Computed values

| Crystal | Space group | System | Functional | Remark | Result |
|---|---|---|---|---|---|
| h-BN | - | Mg_B-B_N pair, at the measured lattice, charge 0, spin 1/2, about C1 symmetry, nucleus: N with 3 B at 1.45 to 1.47 Å, 2.52 Å from the atom with the most spin | r²SCAN on HSE06 geometries | in a test radical the isotropic part was over 25% off the all-electron value | ¹⁴N isotropic hyperfine coupling constant 0.76 MHz; axial part b of the ¹⁴N hyperfine interaction (A∥ = a_iso + 2b) 1.18 MHz |
| wurtzite AlN | P63mc | Ga on Al's site next to interstitial N, charge +1, spin 1, about Cs symmetry, nucleus: N with 4 Al at 1.84 to 1.91 Å, 3.63 Å from the atom with the most spin, mean of 2 alike | DD-PBE0 on HSE06 geometries | - | ¹⁴N isotropic hyperfine coupling constant 2.95 MHz; axial part b of the ¹⁴N hyperfine interaction (A∥ = a_iso + 2b) 0.82 MHz; ¹⁴N nuclear quadrupole coupling constant -0.50 MHz; local spin population from Voronoi analysis 0.027 electrons |
| wurtzite GaN | - | V_N-Be_Ga pair, charge +1, spin 1/2, about C3v symmetry, nucleus: N with 1 Be at 1.71 Å and 3 Ga at 1.94 to 1.97 Å, 3.3 Å from the atom with the most spin, mean of 3 alike | DD-PBE0 on HSE06 geometries | this charge is never the stable one | ¹⁴N isotropic hyperfine coupling constant 1.50 MHz; axial part b of the ¹⁴N hyperfine interaction (A∥ = a_iso + 2b) 0.35 MHz; ¹⁴N nuclear quadrupole coupling constant -0.83 MHz; local spin population from Voronoi analysis 0.007 electrons |
| β-Si3N4 | - | point defect Ir_Si, charge -1, spin 1, about Cs symmetry, nucleus: N with 3 Si at 1.71 to 1.75 Å, 4.51 Å from the atom with the most spin, mean of 2 alike | PBEsol on HSE06 geometries | the ground state is unsure | ¹⁴N isotropic hyperfine coupling constant 2.38 MHz; axial part b of the ¹⁴N hyperfine interaction (A∥ = a_iso + 2b) 0.39 MHz; ¹⁴N nuclear quadrupole coupling constant -2.15 MHz; local spin population from Voronoi analysis 0.015 electrons |
| Si2N2O | Cmc2_1 | B_Si-Al_Si pair, charge 0, spin 1, about C1 symmetry, nucleus: N with 1 B at 1.66 Å and 2 Si at 1.81 to 1.82 Å, 2.64 Å from the atom with the most spin | DD-PBE0 on HSE06 geometries | - | ¹⁴N isotropic hyperfine coupling constant 17.3 MHz; axial part b of the ¹⁴N hyperfine interaction (A∥ = a_iso + 2b) 19.7 MHz; ¹⁴N nuclear quadrupole coupling constant 4.12 MHz; local spin population from Voronoi analysis 0.837 electrons |
| zincblende GaAs | - | Sn_Ga-N_As pair, charge 0, spin 1/2, about C3v symmetry, nucleus: N with 3 Ga at 2.03 Å and 1 Sn at 2.37 Å, part of the defect and with the most spin | DD-PBE0 on HSE06 geometries | a mean over unlike nuclei or directions | ¹⁴N isotropic hyperfine coupling constant 109 MHz; axial part b of the ¹⁴N hyperfine interaction (A∥ = a_iso + 2b) 7.11 MHz; ¹⁴N nuclear quadrupole coupling constant -0.36 MHz; local spin population from Voronoi analysis 0.184 electrons |
| alpha-quartz SiO2 | - | Na_i-N_O pair, charge -1, spin 1/2, about C1 symmetry, nucleus: N with 2 Si at 1.62 to 1.63 Å and 1 Na at 2.28 Å, part of the defect, 4.49 Å from the atom with the most spin | HSE06 | this charge is never the stable one | ¹⁴N isotropic hyperfine coupling constant 0.88 MHz; axial part b of the ¹⁴N hyperfine interaction (A∥ = a_iso + 2b) 0.23 MHz; ¹⁴N nuclear quadrupole coupling constant 1.29 MHz; EFG asymmetry (V_xx − V_yy)/V_zz 0.15; local spin population from Voronoi analysis 0.003 electrons; p-orbital spin population in the atom's PAW sphere 0.002 electrons |
| ferroelectric orthorhombic HfO2 | - | N_O-Al_Hf pair, charge -1, spin 1/2, on the O site with 3 Hf at a mean 2.10 Å, about C1 symmetry, nucleus: N with 1 Al at 1.97 Å and 2 Hf at 2.22 to 2.23 Å, part of the defect and with the most spin | PBEsol on HSE06 geometries | the electron may be partly the host's own | ¹⁴N isotropic hyperfine coupling constant 18.4 MHz; axial part b of the ¹⁴N hyperfine interaction (A∥ = a_iso + 2b) 34.8 MHz; ¹⁴N nuclear quadrupole coupling constant 5.39 MHz; local spin population from Voronoi analysis 0.797 electrons |